formula  space group  case  method  remark  result
quartz-type GeO2  -  H_i–H_i, charge +1, spin 1/2, about C1 symmetry, nucleus: H with 1 O at 0.98 Å, part of the defect, 2.47 Å from the atom with the most spin  HSE06  this charge is never the stable one  ¹H isotropic hyperfine coupling constant -2.21 MHz; ¹H anisotropic hyperfine constant b (A∥ = a + 2b) 3.20 MHz; net spin within the atom's Voronoi cell 0.004 electrons; s-orbital spin population in the atom's PAW sphere -0.001 electrons
ZrHfO4  #7  H_i–W_Hf, polar orthorhombic phase, Hf and Zr in alternate (001) planes, charge -1, spin 1, about C1 symmetry, nucleus: H with 1 W at 1.70 Å and 1 Zr at 2.03 Å, part of the defect, 1.7 Å from the atom with the most spin  PBEsol on HSE06 geometries  -  ¹H isotropic hyperfine coupling constant -25.2 MHz; ¹H anisotropic hyperfine constant b (A∥ = a + 2b) 8.78 MHz; net spin within the atom's Voronoi cell 0.082 electrons
hexagonal La2O3  P-3m1  N on O's site next to interstitial H, charge -1, spin 1/2, on the O site with 6 La at a mean 2.73 Å, about C3v symmetry, nucleus: H with 1 N at 1.05 Å and 3 La at 2.38 Å, part of the defect and with the most spin  HSE06  this charge is never the stable one  ¹H isotropic hyperfine coupling constant 0.01 MHz; ¹H anisotropic hyperfine constant b (A∥ = a + 2b) 10.2 MHz; net spin within the atom's Voronoi cell 0.189 electrons; s-orbital spin population in the atom's PAW sphere 0.001 electrons; PAW-sphere p spin population of the atom 0.006 electrons
tetragonal ZrSiO4  #141  H_i–Al_Si, charge -1, spin 1/2, about C1 symmetry, nucleus: H with 1 O at 0.98 Å and 1 Zr at 2.49 Å, part of the defect, 2.49 Å from the atom with the most spin  HSE06  this charge is never the stable one  ¹H isotropic hyperfine coupling constant 12.2 MHz; ¹H anisotropic hyperfine constant b (A∥ = a + 2b) 4.75 MHz; net spin within the atom's Voronoi cell 0.020 electrons; s-orbital spin population in the atom's PAW sphere 0.003 electrons; PAW-sphere p spin population of the atom 0.001 electrons
sapphire (Al2O3)  -  H_i–Zr_Al, charge -1, spin 1/2, about C1 symmetry, nucleus: H with 1 Al at 1.68 Å and 1 Zr at 1.77 Å, part of the defect, 1.77 Å from the atom with the most spin  PBEsol on HSE06 geometries  -  ¹H isotropic hyperfine coupling constant -19.6 MHz; ¹H anisotropic hyperfine constant b (A∥ = a + 2b) 6.62 MHz; net spin within the atom's Voronoi cell 0.056 electrons
zinc-blende SiGe  -  H_i–Ga_Si, an ordered alloy, charge -1, spin 1/2, about Cs symmetry, nucleus: H with 1 Si at 1.58 Å and 1 Ge at 1.72 Å, part of the defect, 1.58 Å from the atom with the most spin  DD-PBE0 on HSE06 geometries  this charge is never the stable one; probably depends on the cell's size  ¹H isotropic hyperfine coupling constant -23.2 MHz; ¹H anisotropic hyperfine constant b (A∥ = a + 2b) 6.91 MHz; net spin within the atom's Voronoi cell 0.047 electrons
zinc-blende InP  F-43m  B on In's site next to interstitial H, charge 0, spin 1/2, about C3v symmetry, nucleus: H with 1 B at 1.27 Å, part of the defect, 1.94 Å from the atom with the most spin  DD-PBE0 on HSE06 geometries  this charge is never the stable one  ¹H isotropic hyperfine coupling constant 65.4 MHz; ¹H anisotropic hyperfine constant b (A∥ = a + 2b) 22.5 MHz; net spin within the atom's Voronoi cell 0.124 electrons
baddeleyite (ZrO2)  -  H_i–Al_Zr, charge +1, spin 1/2, about C1 symmetry, nucleus: H with 1 O at 0.97 Å, part of the defect, 3.08 Å from the atom with the most spin  r2SCAN on HSE06 geometries  a lower, rearranged state exists  ¹H isotropic hyperfine coupling constant -0.96 MHz; ¹H anisotropic hyperfine constant b (A∥ = a + 2b) 2.00 MHz; net spin within the atom's Voronoi cell 0.001 electrons
cubic C  #227  H_i–Be_C, charge 0, spin 1/2, about Cs symmetry, nucleus: H with 1 C at 1.10 Å and 1 Be at 1.25 Å, part of the defect, 1.65 Å from the atom with the most spin  HSE06  probably depends on the cell's size  ¹H isotropic hyperfine coupling constant -26.9 MHz; ¹H anisotropic hyperfine constant b (A∥ = a + 2b) 15.9 MHz; net spin within the atom's Voronoi cell 0.028 electrons; s-orbital spin population in the atom's PAW sphere -0.006 electrons; PAW-sphere p spin population of the atom 0.008 electrons
cubic Y2O3  #206  H_i–Zr_Y, charge -1, spin 1/2, on the Y site with 6 O at a mean 2.28 Å, about C1 symmetry, nucleus: H with 4 Y at 2.28 to 2.35 Å and 5 O at 2.53 to 2.60 Å, part of the defect, 4.43 Å from the atom with the most spin  PBEsol on HSE06 geometries  -  ¹H isotropic hyperfine coupling constant 0.14 MHz; ¹H anisotropic hyperfine constant b (A∥ = a + 2b) 0.48 MHz; net spin within the atom's Voronoi cell 0.001 electrons
AlN  -  H_i–Hf_Al, charge -1, spin 1/2, about C1 symmetry, nucleus: H with 2 Al at 1.80 to 1.81 Å and 1 Hf at 1.86 Å, part of the defect, 1.86 Å from the atom with the most spin  HSE06  -  ¹H isotropic hyperfine coupling constant -2.95 MHz; ¹H anisotropic hyperfine constant b (A∥ = a + 2b) 2.79 MHz; net spin within the atom's Voronoi cell 0.004 electrons; s-orbital spin population in the atom's PAW sphere -0.001 electrons
orthorhombic HfO2  #29  H_i–Mg_Hf, charge 0, spin 1/2, about C1 symmetry, nucleus: H with 1 O at 0.98 Å, 1 Mg at 2.16 Å and 1 Hf at 2.52 Å, part of the defect, 2.99 Å from the atom with the most spin  r2SCAN on HSE06 geometries  this charge is never the stable one; the electron may be partly the host's own  ¹H isotropic hyperfine coupling constant -0.31 MHz; ¹H anisotropic hyperfine constant b (A∥ = a + 2b) 2.16 MHz; net spin within the atom's Voronoi cell 0.000 electrons